- monoclinic AuCuTeSe$_3$ in P2$_1$/m, No. 11: r2SCAN atomic volume 24.5 Å³/atom